First-principles data

a free-standing (100) film of 7 cation layers cut from polar orthorhombic (Pmn21) HfO2, indexed on a 3.4 × 5.1 × 3.8 Å cell, bare by r2SCAN+rVV10 (remark: not checked against measurements; it may have no barrier to the lower form; only metastable) -> specific surface energy (mean of both faces) 2.23 J m⁻², E_rel (reference: bulk monoclinic P21/c) 881.5 meV per cation, relative energy (vs. this slab's lowest-energy structure found) 76 meV per cation, magnitude of the vacuum potential step across the slab 0.00 eV